DFT results

Q: What does PBEsol ΔSCF on HSE06 geometries give for an O atom (bonded to 2 Si at 1.57 to 1.74 Å with an angle of 152°; 3.2 Å from the defect's centre; 2.2 Å into the amorphous SiO2 from the interface) at interstitial H (charge -1; 4.3 Å into the amorphous SiO2 from the interface) in a stack of SiO2/Si0.75Ge0.25(001) strained to Si (remark: atoms' shifts narrowly missed their lab check; one small model of the interface; the alloy is an ordered stand-in)?
A: The core-level O 1s binding-energy shift (relative to the mean line inside the amorphous SiO2 without the defect) is -2.15 eV, the initial-state part of the O 1s shift (relative to the mean line inside the amorphous SiO2 without the defect) is -1.69 eV and the final-state (screening) part of the O 1s shift (relative to the mean line inside the amorphous SiO2 without the defect) is -0.46 eV.

Task: estimate the HSE06 ΔSCF result for an O atom (bonded to 3 Si at 1.69 to 1.75 Å; 4.0 Å from the defect's centre; 0.4 Å into the amorphous SiO2 from the interface) at an O vacancy (charge +2; 2.7 Å into the amorphous SiO2 from the interface) in a stack of SiO2 on Si3N4 (remark: atoms' shifts narrowly missed their lab check; one small model of the interface).
Answer: core-level O 1s binding-energy shift (relative to the same atom without the defect) 3.31 eV

Task: estimate the LAK ΔSCF on r²SCAN geometries result for an O atom (of a hydroxyl; neighbours In at 2.20 Å (which has 5 O), In at 2.23 Å (6 O), Zn at 2.31 Å (3 O); H at 0.981 Å; 0.98 Å from the defect) at interstitial H (charge -1; as a hydroxyl; nearest metals Zn at 2.6 Å, In at 2.6 Å, In at 2.7 Å, Ga at 2.8 Å and Ga at 3.1 Å) in amorphous mixed oxide of indium, gallium and zinc in the atomic proportions 4:2:3 (remark: a learned potential made the glass; it may ionize in a larger cell; metals trap two of the electrons, and in HSE06 such forms are almost never as stable as charge +1; without the cell's charged background, about 0.2 eV higher per unit of positive charge).
Answer: core-level O 1s binding-energy shift (relative to its element's mean in the defect-free film) 1.51 eV

Task: estimate the HSE06 ΔSCF on r²SCAN+rVV10 geometries result for an O atom (in a molecule with no bond to the surface; bonded to C; one of 2 alike) of intact adsorbed CoCp(CO)2 on a-SiO2 (4.1 OH/nm²) (areal coverage of 0.69 per square nanometer) (remark: not checked against measurements; one small patch, and a learned potential made the glass; the surface is metastable, as it has a lower form).
Answer: core-level O 1s binding-energy shift (relative to O bonded to C in gaseous CoCp(CO)2) -0.26 eV

Task: estimate the PBEsol ΔSCF on HSE06 geometries result for an O atom (bonded to 2 Zr at 2.04 to 2.18 Å and 1 Hf at 2.12 Å; 5.8 Å into the orthorhombic Hf0.5Zr0.5O2 from the interface) in a stack of o-Hf0.5Zr0.5O2(100) on a-Al2O3 (remark: atoms' shifts narrowly missed their lab check; one small model of the interface; the alloy is an ordered stand-in).
Answer: core-level O 1s binding-energy shift (relative to the mean line inside the orthorhombic Hf0.5Zr0.5O2) -0.13 eV, initial-state part of the O 1s shift (relative to the mean line inside the orthorhombic Hf0.5Zr0.5O2) -0.09 eV and final-state (screening) part of the O 1s shift (relative to the mean line inside the orthorhombic Hf0.5Zr0.5O2) -0.04 eV

Task: estimate the LAK ΔSCF on r²SCAN geometries result for an O atom (neighbours Zn at 1.93 Å (which has 4 O), Zn at 1.97 Å (4 O), Zn at 1.98 Å (3 O), Zn at 2.01 Å (3 O); 1.94 Å from the defect) at an O vacancy holding one H (charge -1; as H on metal; the missing O was bonded to 1 Ga and 3 Zn; nearest metals Zn at 1.4 Å, Zn at 1.4 Å, Zn at 1.6 Å, Zn at 3.4 Å and Zn at 3.4 Å) in amorphous mixed oxide of indium, gallium and zinc in the atomic proportions 1:3:6 (remark: not checked against measurements; a learned potential made the glass; metals trap two of the electrons, and in HSE06 such forms are almost never as stable as charge +1; without the cell's charged background, about 0.2 eV higher per unit of positive charge).
Answer: core-level O 1s binding-energy shift (relative to its element's mean in the defect-free film) -1.14 eV

Task: estimate the HSE06 ΔSCF on r²SCAN geometries result for an O atom (of a hydroxyl; neighbours Zn at 1.99 Å (which has 4 O), In at 2.16 Å (6 O), In at 2.51 Å (6 O); H at 0.971 Å; 0.97 Å from the defect) at interstitial H (charge +1; as a hydroxyl; nearest metals Zn at 2.3 Å, In at 2.5 Å, Zn at 2.6 Å, In at 2.6 Å and In at 2.8 Å) in amorphous mixed oxide of indium, gallium and zinc in the atomic proportions 2:2:1 (remark: a learned potential made the glass; without the cell's charged background, about 0.2 eV higher per unit of positive charge).
Answer: core-level O 1s binding-energy shift (relative to its element's mean in the defect-free film) 1.27 eV

Q: What does r²SCAN ΔSCF give for an O atom (of a hydroxyl; neighbours Zn at 2.08 Å (which has 5 O), In at 2.24 Å (5 O), Zn at 2.26 Å (5 O); H at 0.980 Å; 0.98 Å from the defect) at interstitial H (charge -1; as a hydroxyl; nearest metals Zn at 2.5 Å, Zn at 2.6 Å, In at 2.6 Å, In at 2.6 Å and In at 2.8 Å) in amorphous In-Zn-O with In:Zn = 2:1 (remark: a learned potential made the glass; it may ionize in a larger cell; metals trap two of the electrons, and in HSE06 such forms are almost never as stable as charge +1; includes a lasting rearrangement of the glass; without the cell's charged background, about 0.2 eV higher per unit of positive charge)?
A: The core-level O 1s binding-energy shift (relative to its element's mean in the defect-free film) is 1.11 eV.

Q: What does HSE06 ΔSCF give for an O atom (bonded to 2 Si at 1.63 to 1.64 Å with an angle of 125°; 2.5 Å from the defect's centre; 1.1 Å into the amorphous SiO2 from the interface) at interstitial H (charge +1; 1.4 Å into the Si from the interface) in a stack of SiO2 on (110)-oriented Si (remark: atoms' shifts narrowly missed their lab check; one small model of the interface)?
A: The core-level O 1s binding-energy shift (relative to the mean line inside the amorphous SiO2 without the defect) is -0.28 eV.

Q: What does PBEsol ΔSCF on r²SCAN geometries give for the complex formed by a vacancy on the Ti sublattice and a H interstitial in anatase TiO2 [I4_1/amd] (charge -3, atom: O with 2 Ti at 1.79 to 1.81 Å, 2.3 Å from the defect) (remark: such values missed their lab check)?
A: The core-level O 1s binding-energy shift (relative to the perfect crystal) is -0.69 eV.

Q: What does r²SCAN ΔSCF give for an O atom (neighbours Ga at 1.88 Å (which has 4 O), Zn at 1.98 Å (4 O), Zn at 2.01 Å (5 O); 2.98 Å from the defect) at an O vacancy holding one H (charge +1; as H on metal; the missing O was bonded to 2 Ga and 1 Zn; nearest metals Ga at 1.7 Å, Zn at 1.8 Å, Ga at 3.0 Å, Zn at 3.5 Å and Zn at 3.5 Å) in amorphous Ga-Zn oxide (Ga:Zn = 1:5) (remark: not checked against measurements; a learned potential made the glass; includes a lasting rearrangement of the glass; without the cell's charged background, about 0.2 eV higher per unit of positive charge)?
A: The core-level O 1s binding-energy shift (relative to its element's mean in the defect-free film) is -0.51 eV.

Task: estimate the r²SCAN ΔSCF on HSE06 geometries result for an O atom (bonded to 3 Hf at 2.00 to 2.11 Å; 1.7 Å into the amorphous HfO2 from the interface) in a stack of HfO2 on In-terminated InAs(001) (remark: atoms' shifts narrowly missed their lab check; one small model of the interface).
Answer: core-level O 1s binding-energy shift (relative to the mean line inside the amorphous HfO2) -0.39 eV

Q: What does HSE06 ΔSCF on r²SCAN geometries give for an O atom (neighbours Zn at 1.92 Å (which has 4 O), In at 2.02 Å (4 O), In at 2.05 Å (5 O); 2.64 Å from the defect) at an O vacancy holding one H (charge +1; as H on metal; the missing O was bonded to 3 In and 1 Zn; nearest metals Zn at 2.1 Å, In at 2.1 Å, In at 2.6 Å, In at 3.1 Å and In at 3.2 Å) in amorphous In-Zn-O with In:Zn = 1:2 (remark: not checked against measurements; a learned potential made the glass; without the cell's charged background, about 0.2 eV higher per unit of positive charge)?
A: The core-level O 1s binding-energy shift (relative to its element's mean in the defect-free film) is -0.11 eV.

Task: estimate the PBEsol ΔSCF on r²SCAN+rVV10 geometries result for an O atom (in CH4InO; bonded to H and In, and to Zn of the surface) of the adsorbed product of the step O-InMe2* + H2O → O-InMe(OH)* + CH4 (earlier: InMe3 binds at O-H and loses Me as CH4) on hydroxylated wurtzite ZnO(0001) surface with 5.6 OH per nm² in bridge sites (areal coverage of 0.92 per square nanometer) (remark: not checked against measurements; the slab has an unscreened polarization field; the product may have lower forms).
Answer: core-level O 1s binding-energy shift (relative to O bonded to 2 H in gaseous H2O) -5.18 eV

Q: What does HSE06 ΔSCF on r²SCAN geometries give for F on O's site next to interstitial H in MgO [Fm-3m] (charge 0, atom: O with 6 Mg at 2.03 to 2.16 Å, 2.3 Å from the defect) (remark: such values missed their lab check)?
A: The core-level O 1s binding-energy shift (relative to the perfect crystal) is -0.32 eV.

Q: What does HSE06 ΔSCF on r²SCAN geometries give for an O atom (neighbours Zn at 1.94 Å (which has 5 O), In at 2.12 Å (5 O), In at 2.31 Å (6 O), In at 2.33 Å (6 O)) in amorphous mixed oxide of indium, gallium and zinc in the atomic proportions 3:1:2 (defect-free, melt-quenched sample 1) (remark: not checked against measurements; a learned potential made the glass)?
A: The core-level O 1s binding-energy shift (relative to its element's mean in the defect-free film) is 0.21 eV.

Q: What does r²SCAN ΔSCF on HSE06 geometries give for an O atom (bonded to 1 Si at 1.66 Å and 2 Hf at 2.18 to 2.26 Å; 2.1 Å from the defect's centre; 0.1 Å into the amorphous SiO2 from the interface) at an O vacancy (charge +2; 0.5 Å into the monoclinic HfO2 from the interface) in a stack of monoclinic-phase (001) HfO2 on top of a-SiO2 (remark: atoms' shifts narrowly missed their lab check; one small model of the interface; atoms move off their sites)?
A: The core-level O 1s binding-energy shift (relative to the same atom without the defect) is 0.98 eV.

Q: What does r²SCAN ΔSCF give for an O atom (neighbours Ga at 1.86 Å (which has 4 O), Ga at 1.89 Å (3 O), Zn at 2.11 Å (3 O), Zn at 2.11 Å (4 O); 3.13 Å from the defect) at an O vacancy holding one H (charge -1; as H on metal; the missing O was bonded to 3 In and 1 Ga; nearest metals Ga at 1.9 Å, In at 2.6 Å, In at 2.7 Å, In at 3.1 Å and Ga at 3.2 Å) in low-density a-InGaZnO4 (ρ = 5.53 g/cm³) (remark: not checked against measurements; a learned potential made the glass; metals trap two of the electrons, and in HSE06 such forms are almost never as stable as charge +1; includes a lasting rearrangement of the glass; without the cell's charged background, about 0.2 eV higher per unit of positive charge)?
A: The core-level O 1s binding-energy shift (relative to its element's mean in the defect-free film) is 0.59 eV.

Q: What does r²SCAN ΔSCF on HSE06+D3(BJ) geometries give for an O atom (bonded to 1 O at 1.44 Å and 3 Hf at 2.29 to 2.32 Å; 1.4 Å from the defect's centre; 3.2 Å into the amorphous HfO2 from the interface) at an O dangling bond (backed by one Hf) (charge +1; 2.4 Å into the amorphous HfO2 from the interface) in a stack of HfO2 (amorphous) on MoS2 (monolayer) (remark: atoms' shifts narrowly missed their lab check; one small model of the interface; atoms move off their sites)?
A: The core-level O 1s binding-energy shift (relative to the mean line inside the amorphous HfO2 without the defect) is 2.72 eV.

Task: estimate the LAK ΔSCF on r²SCAN geometries result for an O atom (bonded to 2 Hf at 2.10 to 2.20 Å and 2 Ti at 2.23 to 2.41 Å; 2.3 Å from the defect's centre; 1.5 Å into the orthorhombic Hf0.5Zr0.5O2 from the electrode's outer plane that the polarization points towards) at a Ti vacancy (in the electrode's outer plane that the polarization points towards) in a stack of orthorhombic Hf0.5Zr0.5O2 thin film between (111)-oriented TiN electrodes, with 5.6 additional oxygen atoms per square nanometer (remark: atoms' shifts narrowly missed their lab check; one small model of the interface; the oxide has a head-to-head domain wall; the shift's zero is unsure by a few tenths of an eV).
Answer: core-level O 1s binding-energy shift (relative to the mean line 3 to 5.5 Å from the metal in the orthorhombic Hf0.5Zr0.5O2 without the defect) -0.39 eV

Q: What does HSE06 ΔSCF on r²SCAN geometries give for an O atom (neighbours Zn at 1.97 Å (which has 3 O), In at 2.12 Å (5 O), In at 2.23 Å (5 O), In at 2.27 Å (6 O); 2.7 Å from the defect) at an O vacancy (charge +2; the missing O was bonded to 2 In and 2 Zn; nearest metals Zn at 2.3 Å, In at 2.5 Å, In at 2.7 Å, Zn at 3.1 Å and Zn at 3.2 Å) in amorphous In-Zn-O with In:Zn = 1:1 (remark: not checked against measurements; a learned potential made the glass; without the cell's charged background, about 0.2 eV higher per unit of positive charge)?
A: The core-level O 1s binding-energy shift (relative to its element's mean in the defect-free film) is 0.43 eV.

Q: What does RPBE ΔSCF on r²SCAN+rVV10 geometries give for an O atom (in OH; bonded to H, and to Si of the surface) of reacted HCOOH (split into OH (on Si) and CHO (on Co and Si)) on CoSi2(111) (bare, Si-Co-Si termination) (areal coverage of 0.91 per square nanometer) (remark: not checked against measurements; other products may be lower)?
A: The core-level O 1s binding-energy shift (relative to O bonded to H and C in gaseous HCOOH, after adding the adsorbate-free surface's work function) is -4.34 eV.

Q: What does PBEsol ΔSCF on r²SCAN geometries give for a vacancy on the Zr sublattice in ZrSiO4 [I4_1/amd] (charge -2, atom: O with 1 O at 1.49 Å and 1 Si at 1.70 Å, 1.9 Å from the defect) (remark: such values missed their lab check; less sure, as charge may have moved towards the hole)?
A: The core-level O 1s binding-energy shift (relative to the perfect crystal) is 1.29 eV.

Q: What does PBEsol ΔSCF on r²SCAN+rVV10 geometries give for an O atom (in CO; bonded to C, and to 2 Mo of the surface) of the adsorbed product of the step Ru(dmbd)(CO)3 → Ru(dmbd)(CO)2* + CO* (dmbd = 2,3-dimethylbutadiene) on clean Mo(110) (areal coverage of 0.89 per square nanometer) (remark: not checked against measurements; the product may have lower forms)?
A: The core-level O 1s binding-energy shift (relative to O bonded to C in gaseous Ru(dmbd)(CO)3, after adding the adsorbate-free surface's work function) is -2.65 eV.